Computed values

Calculations on rhombohedral Ba2Ir3O8 (space group R-3m, rhombohedral) with DFT (r2SCAN) yield a bulk modulus of 123 GPa.

Calculations on AuAlTe2 (space group Ibam) with r2SCAN+rVV10 yield a bulk modulus of 24 GPa.

Calculations on orthorhombic Y6IrCd5 (space group Immm, orthorhombic) with DFT (r2SCAN) yield a bulk modulus of 69 GPa.

Calculations on orthorhombic LaOS (space group Cmce, orthorhombic) with DFT (r2SCAN) yield a bulk modulus of 93 GPa.

Calculations on FeGa (space group P4/mmm) with DFT (r2SCAN) yield a bulk modulus of 142 GPa.

Calculations on hexagonal Y10Sn3Te3 (space group P-62m, hexagonal) with DFT (r2SCAN) yield a bulk modulus of 64 GPa.

With DFT (r2SCAN), we obtain for orthorhombic Y2MgN (space group Cmcm, orthorhombic) (no spin) a bulk modulus of 71 GPa.

With r2SCAN+rVV10, we obtain for tetragonal CdBe4Te5 (space group I-4, tetragonal) a bulk modulus of 56 GPa.

With r2SCAN+rVV10, we obtain for orthorhombic La5In2Te2 (space group Cmce, orthorhombic) a bulk modulus of 49 GPa.

With r2SCAN+rVV10, we obtain for ZnScGaO4 (space group R3m) a bulk modulus of 189 GPa.

Calculations on CdSc2O4 (space group Fd-3m) with DFT (r2SCAN) yield a bulk modulus of 156 GPa.

With DFT (r2SCAN), we obtain for La4OsSi (space group P21/m) a bulk modulus of 48 GPa.

With DFT (r2SCAN), we obtain for PbFCl-type NdSeF a bulk modulus of 95 GPa.

With DFT (r2SCAN), we obtain for Ti2MoPd (space group P4/mmm) a bulk modulus of 173 GPa.

With DFT (r2SCAN), we obtain for orthorhombic Pd3Cu13 (space group Amm2, orthorhombic) a bulk modulus of 167 GPa.

Calculations on trigonal Sc2Ti6O (space group P-3m1, trigonal) with DFT (r2SCAN) yield a bulk modulus of 107 GPa.

Calculations on wurtzite-stannite Cu2CdGeS4 (space group Pmn21) with r2SCAN+rVV10 yield a bulk modulus of 80 GPa.

With DFT (r2SCAN), we obtain for cubic Co3Ni (space group Pm-3m, cubic) a bulk modulus of 213 GPa.

With DFT (r2SCAN), we obtain for stannite-type copper zinc silicon selenide a bulk modulus of 72 GPa.

Calculations on ZnBeTe2 (space group I-42d) with r2SCAN+rVV10 yield a bulk modulus of 57 GPa.

With DFT (r2SCAN), we obtain for cubic Zr3TaC4 (space group Pm-3m, cubic) a bulk modulus of 257 GPa.

Calculations on orthorhombic Bi24O33(AsO4)2 (space group P222, orthorhombic) with DFT (r2SCAN) yield a bulk modulus of 56 GPa.

With DFT (r2SCAN), we obtain for Heusler Ni2TiAl a bulk modulus of 181 GPa.

With DFT (r2SCAN), we obtain for triclinic Ni7PdSi8 (space group P-1, triclinic) a bulk modulus of 178 GPa.